HfZrSe₂S₄ in Pm, no. 6 by r2SCAN+rVV10 => net moment 0.00 μB/atom
silver iodide AgI in Fm-3m, no. 225 by HSE06 => net moment 0.00 μB/atom
scandium hafnium niobium nitride ScHf₂NbN₄ in Cmmm, no. 65 by r2SCAN => net moment 0.00 μB/atom
yttrium indium telluride YInTe₂ in R-3m, no. 166 by r2SCAN+rVV10 => net moment 0.00 μB/atom